Calculated properties

Au₂NiFe [P4mm] / PBEsol / cell parameter a 2.767 Å / density 15.05 g/cc / mean nearest-neighbor separation 2.555 Å / mean bond length at the Fe site for 12-fold coordination 2.632 Å
Mn₈Co₂PtFe [Pm] / PBEsol (remark: doubtful) / cell parameter a 4.328 Å / length of lattice vector b 5.012 Å / c-axis lattice parameter 6.110 Å / density 10.13 g/cc / mean nearest-neighbor separation 2.431 Å / lattice angle β of the conventional cell 90.52 degrees
PbAt2, sheet, two layers, turned 180°, At over At / r2SCAN+rVV10 / cell parameter a 4.604 Å / mean nearest-neighbor separation 3.315 Å / thickness between the outermost atoms 12.08 Å / center-to-center interlayer distance 8.116 Å
PtPdZrSi₂ [I-4m2] / r2SCAN / cell parameter a 3.977 Å / c-axis lattice parameter 10.09 Å / density 9.342 g/cc / mean nearest-neighbor separation 2.484 Å / mean bond length at the Si site for 5-fold coordination 2.394 Å